First-principles data

crystal & space group & theory & result & experiment \\
\hline
Nb$_{12}$WO$_{33}$ & C2 & r²SCAN & density 4.75 g/cm³; energy above competing phases -4 meV/atom; cohesive energy 6.73 eV/atom & - \\
TmAl2 & Fd-3m & r²SCAN & density 6.35 g/cm³; energy above competing phases -95 meV/atom; states at Fermi level 0.61 per eV per atom & density 6.286 g/cm³ (X-ray density) \\
MnGe$_{2}$Se$_{4}$ & P2$_{1}$/m & r²SCAN+rVV10 & density 4.89 g/cm³; energy above competing phases 81 meV/atom; cohesive energy 3.58 eV/atom & - \\
rutile tin(IV) oxide & P4$_{2}$/mnm & r²SCAN+U & density 6.90 g/cm³; energy above competing phases -544 meV/atom & density 6.95 g/cm³ (cassiterite, single crystal) \\
Zn$_{3}$MnFe$_{8}$O$_{16}$ & P$\bar{4}$m2 & r²SCAN+U & density 5.21 g/cm³; energy above competing phases 0 meV/atom & - \\
Ba4Ca3 & I4/mmm & r²SCAN & density 2.80 g/cm³; cohesive energy 2.04 eV/atom; states at Fermi level 0.74 per eV per atom & - \\
Hf$_{12}$TiN$_{7}$ & R$\bar{3}$ & r²SCAN & density 12.83 g/cm³; energy above competing phases 114 meV/atom; cohesive energy 7.04 eV/atom; states at Fermi level 0.56 per eV per atom & - \\
Mn$_{2}$Fe$_{3}$Ga$_{3}$ & C2/m & r²SCAN & density 7.68 g/cm³; cohesive energy 3.75 eV/atom; states at Fermi level 0.455 per eV per atom & - \\
NiAuSn2 & P-3m1 & LDA & density 10.96 g/cm³; energy above competing phases -21 meV/atom; states at Fermi level 0.47 per eV per atom & - \\
Sr$_{2}$Te$_{5}$ & Cmcm & r²SCAN+rVV10 & density 5.80 g/cm³; energy above competing phases 160 meV/atom; cohesive energy 3.35 eV/atom; states at Fermi level 0.74 per eV per atom & - \\
Ca3Cu3Ga8 & Immm & r²SCAN & density 5.79 g/cm³; energy above competing phases 20 meV/atom; cohesive energy 3.32 eV/atom; states at Fermi level 0.25 per eV per atom & - \\
Li$_{4}$MgSb$_{2}$ & R$\bar{3}$m & r²SCAN+rVV10 & density 3.52 g/cm³; energy above competing phases 43 meV/atom; cohesive energy 2.65 eV/atom & - \\
quadruple perovskite LaCu$_{3}$Fe$_{4}$O$_{12}$ & - & r²SCAN & density 6.25 g/cm³; energy above competing phases -4 meV/atom; cohesive energy 5.00 eV/atom; states at Fermi level 0.16 per eV per atom & - \\
CuPdF$_{4}$ & C2/m & r²SCAN & density 5.33 g/cm³; energy above competing phases 8 meV/atom; cohesive energy 3.51 eV/atom & - \\
SiSeS & P2$_{1}$/c & r²SCAN+D4 & density 3.05 g/cm³; energy above competing phases 5 meV/atom & SiSeS (phase not stated): density 2.67 g/cm³ (orthorhombic, shock-synthesised, X-ray density) \\
ZrNb$_{3}$In$_{2}$C$_{2}$ & P3m1 & r²SCAN & density 7.91 g/cm³; energy above competing phases 13 meV/atom; cohesive energy 6.22 eV/atom; states at Fermi level 0.33 per eV per atom & - \\
cadmium diarsenide (CdAs$_{2}$) & I4$_{1}$22 & r²SCAN & density 5.71 g/cm³; energy above competing phases -31 meV/atom; cohesive energy 2.41 eV/atom & density 5.88 g/cm³ (tetragonal) \\
CuPN$_{2}$ & I$\bar{4}$2d & r²SCAN & density 5.32 g/cm³; energy above competing phases 16 meV/atom; cohesive energy 4.48 eV/atom & - \\
CdSn$_{2}$Te$_{3}$ & P$\bar{3}$m1 & r²SCAN+rVV10 & density 6.69 g/cm³; energy above competing phases 42 meV/atom; cohesive energy 2.95 eV/atom; states at Fermi level 0.05 per eV per atom & - \\
Hg$_{24}$Zn$_{7}$NbSe$_{32}$ & I$\bar{4}$2m & r²SCAN+rVV10 & density 7.46 g/cm³; energy above competing phases 56 meV/atom; cohesive energy 2.27 eV/atom; states at Fermi level 0.05 per eV per atom & - \\
Hf$_{4}$PbC$_{3}$ & P6$_{3}$/mmc & r²SCAN & density 13.10 g/cm³; energy above competing phases 3 meV/atom; cohesive energy 7.31 eV/atom; states at Fermi level 0.25 per eV per atom & - \\
La$_{2}$ZnGaC$_{2}$ & Cm & r²SCAN & density 5.92 g/cm³; cohesive energy 5.03 eV/atom; states at Fermi level 0.529 per eV per atom & - \\
Sr$_{16}$Y$_{7}$Bi$_{8}$GeO$_{48}$ & P1 & r²SCANh & density 6.46 g/cm³; energy above competing phases 34 meV/atom & - \\
BaAl$_{2}$O(BO$_{3}$)$_{2}$ & R32 & r²SCAN & density 3.02 g/cm³; energy above competing phases 18 meV/atom; cohesive energy 6.52 eV/atom & - \\
Hf$_{3}$O & R$\bar{3}$c & r²SCAN+rVV10 & density 13.49 g/cm³; energy above competing phases -2 meV/atom; cohesive energy 7.23 eV/atom; states at Fermi level 0.25 per eV per atom & - \\
HfBi & Cmcm & r²SCAN & density 13.06 g/cm³; energy above competing phases -10 meV/atom; cohesive energy 4.57 eV/atom; states at Fermi level 0.49 per eV per atom & - \\
Cu$_{3}$Ga & Pmmn & r²SCAN & density 8.91 g/cm³; energy above competing phases -3 meV/atom; cohesive energy 3.73 eV/atom; states at Fermi level 0.30 per eV per atom & - \\
Cs$_{4}$Cu$_{3}$F$_{10}$ & C2/m & r²SCAN+U+rVV10 & density 5.04 g/cm³; energy above competing phases 2 meV/atom & - \\
Sr$_{3}$Ga$_{2}$P$_{4}$ & C2/c & r²SCAN & density 3.89 g/cm³; energy above competing phases -14 meV/atom; cohesive energy 3.79 eV/atom & density 3.931 g/cm³ (monoclinic, single crystal, 200 K, X-ray density) \\
Mn$_{2}$Ni$_{5}$Ge & Pbam & r²SCAN & density 8.50 g/cm³; energy above competing phases -1 meV/atom; cohesive energy 4.47 eV/atom; states at Fermi level 0.37 per eV per atom & - \\
Hf3Si & P42/n & r²SCAN & density 11.82 g/cm³; energy above competing phases 39 meV/atom; cohesive energy 6.49 eV/atom; states at Fermi level 0.78 per eV per atom & - \\
Ag2CdSiS4 & Pmn21 & r²SCAN & density 4.53 g/cm³; energy above competing phases -13 meV/atom; cohesive energy 3.48 eV/atom & - \\